When Li2HfF6 in P-31m is calculated with r²SCAN, the formation energy per atom is -3.71 eV/atom. When orthorhombic ordered Sr₃Ge₀.₈₇₅Si₀.₁₂₅O₅ in Imm2 is calculated with r2SCANh, the formation energy per atom is -2.83 eV/atom. We ran r2SCAN+rVV10 on spinel Ni₃S₄ and found that its formation energy per atom is -0.51 eV/atom. As measured, it has a formation enthalpy of -301.11 kJ/mol, or -0.44583 eV/atom (298 K). When tetragonal Ni₂Mn in I4₁/amd is calculated with r²SCAN, the formation energy per atom is -0.19 eV/atom.